Calculations on Mo3TaC2N2 (R-3m, No. 166) with PET-OMat-S (machine-learned potential) yield a ΔEf of -0.20 eV/atom.